Computed values

| compound | symmetry | theory | result |
|---|---|---|---|
| C6H7NO3S | P21/c | r2SCAN+rVV10 | number of 2p electrons per nitrogen atom in filled states 4.0; occupied N 2p band centre relative to the VBM -7.28 eV; number of 3p electrons per sulfur atom in filled states 1.5; occupied S 3p band centre relative to the VBM -6.29 eV |
| orthorhombic CsTmMnTe3 | Cmcm, No. 63 | r2SCAN+rVV10 | number of 5p electrons per cesium atom in filled states 6.0; occupied Cs 5p band centre relative to the VBM -8.39 eV; number of 5d electrons per thulium atom in filled states 1.9; number of 3d electrons per manganese atom in filled states 5.4; occupied Mn 3d band centre relative to the VBM -2.86 eV; number of 5s electrons per tellurium atom in filled states 1.8 |
| tetragonal LaAu4Zn2 | I4/mmm, No. 139 | r²SCAN | mean atoms-in-molecules (AIM) charge on La 1.69 e; mean atoms-in-molecules (AIM) charge on Au -0.66 e; mean atoms-in-molecules (AIM) charge on Zn 0.48 e |
| tetragonal CoRh4CuGa2 | P4/mmm, No. 123 | r²SCAN | number of 3d electrons per cobalt atom in filled states 7.5; mean energy of the filled cobalt 3d states measured from the Fermi level -3.04 eV; number of 4d electrons per rhodium atom in filled states 8.4; mean energy of the filled rhodium 4d states measured from the Fermi level -2.54 eV; number of 3d electrons per copper atom in filled states 9.7; mean energy of the filled copper 3d states measured from the Fermi level -2.42 eV |
| C9H11FN6O2 | P-1 | HSE06 | calculated VBM–CBM gap 4.2 eV |
| In2NpBr4F2 | C2/m | r2SCAN+rVV10 | number of 5s electrons per indium atom in filled states 1.9; occupied In 5s band centre relative to the VBM -2.01 eV; number of 5p electrons per indium atom in filled states 0.6; occupied In 5p band centre relative to the VBM -2.82 eV; number of 6d electrons per neptunium atom in filled states 1.5; occupied Np 6d band centre relative to the VBM -3.70 eV |
| BaFe2N2 | Ibam | r²SCAN | V/N 18 Å^3/atom |
| CaGa2SnO6 | R-3 | r²SCAN | bulk modulus B 120 GPa |
| monoclinic K2MnI4 | P21/m, No. 11 | r2SCAN+U+rVV10 | number of 3p electrons per potassium atom in filled states 6.0; occupied K 3p band centre relative to the VBM -12.96 eV; number of 3d electrons per manganese atom in filled states 5.3; occupied Mn 3d band centre relative to the VBM -3.48 eV; number of 5p electrons per iodine atom in filled states 5.6; occupied I 5p band centre relative to the VBM -1.28 eV |
| tetragonal CeFeRhSi2 | I-4m2, No. 119 | r²SCAN | product of resistivity and electron mean free path along the least favourable axis 33.1 ×10⁻¹⁶ Ω m² |
| tetragonal Sr5AgIn4 | P4/mmm, No. 123 | r²SCAN | product of resistivity and electron mean free path along the least favourable axis 21.3 ×10⁻¹⁶ Ω m² |
| Sc2MgSb2 | P4/mbm | r²SCAN | V/N 24 Å^3/atom |